r2SCAN meta-GGA run on VSnSe4 (space group P2/m), 2D form, 1L finished: mean density of states in a window of roughly ±0.2 eV centred on E_F = 0.363 states/eV per atom, near-E_F spin polarization = 62.40 %
r2SCAN meta-GGA run on MnP-type palladium monogermanide (0 0 1), 12.4 Å thin film finished: mean density of states in a window of roughly ±0.2 eV centred on E_F = 0.411 states/eV per atom
GGA-PBE run on ordered NbAs0.5P0.5 (0 1 0) (space group Imm2), 6.8 Å thin film finished: mean density of states in a window of roughly ±0.2 eV centred on E_F = 0.648 states/eV per atom
GGA-PBEsol run on L12 MnPt3 (1 1 1), 15.6 Å thin film (remark: doubtful) finished: mean density of states in a window of roughly ±0.2 eV centred on E_F = 0.876 states/eV per atom, near-E_F spin polarization = 12.27 %
GGA-PBEsol run on Ti3CN2 (0 0 1) (space group I4/mmm), 6.4 Å thin film finished: mean density of states in a window of roughly ±0.2 eV centred on E_F = 0.313 states/eV per atom
GGA-PBEsol run on RuIrGeSi (space group P4mm), (110) surface, 4.1 Å film finished: mean density of states in a window of roughly ±0.2 eV centred on E_F = 0.911 states/eV per atom
GGA-PBE run on NbC (niobium(IV) carbide) (space group P63/mmc), (10-10) slab, 5.4 Å thin film finished: mean density of states in a window of roughly ±0.2 eV centred on E_F = 0.458 states/eV per atom
DFT-LDA run on ordered InP0.5As0.5 (space group R-3m) finished: mean density of states in a window of roughly ±0.2 eV centred on E_F = 0.527 states/eV per atom, average Fermi velocity = 7.435 10⁵ m/s
RPBE run on Ni2AlBi (1 0 0) (space group Pmn21), 7.9 Å thin film finished: mean density of states in a window of roughly ±0.2 eV centred on E_F = 0.540 states/eV per atom
r2SCAN meta-GGA run on ZrTiVN3 (space group P3m1), (11-20) surface, 4.6 Å film finished: mean density of states in a window of roughly ±0.2 eV centred on E_F = 0.510 states/eV per atom
GGA-PBE run on quaternary Heusler RuFeCoSi (1 1 0), 8.0 Å thin film finished: mean density of states in a window of roughly ±0.2 eV centred on E_F = 0.654 states/eV per atom, near-E_F spin polarization = -4.75 %, maximum local spin moment = 2.830 μB
GGA-PBE run on Fe5Co (0 1 0) (space group Cmmm), 4.0 Å thin film finished: mean density of states in a window of roughly ±0.2 eV centred on E_F = 1.053 states/eV per atom, near-E_F spin polarization = -57.17 %, maximum local spin moment = 2.722 μB